DFT results

Ge(100)-(2×1), with one H on each dimer atom, reaction Ge-H* + Ti(NMe2)4 → Ge-Ti(NMe2)3* + HNMe2 (ligand exchange on a hydrogen-ended surface), 1.28 nm² cell / r²SCAN+rVV10 / Ti-Ge bond length of the newly formed bond in the product 2.68 angstrom